DFT results

Formula & Symmetry & Case & Theory & Result \\
\hline
Hf2Ta3Si4 & P21/c, no. 14 & (100)-oriented surface, thickness t = 12.8 Å & PET-MAD-S 1.6 (machine-learned potential) & surface energy 2.02 J m-2 \\
Y2CoZn & Fm-3m, no. 225 & nickel at the cobalt position (Ni_Co), substitution level 1/8 & PBEsol & density of states N(E) averaged over approximately E_F ± 0.4 eV 0.721 states/eV per atom \\
Pb4SSe3 & P21/m, no. 11 & (100)-oriented surface, thickness t = 8.6 Å & HISS & calculated band gap 1.85 eV \\
Fr2MoOCl5 & I4mm, no. 107 & neutral vacancy on the oxygen sublattice (V_O), periodic cell with 36 atoms & r2SCAN & avg. 1NN radial relaxation around the defect (+ outward, − inward) 0.448 Å; max. displacement of host atoms 0.448 Å \\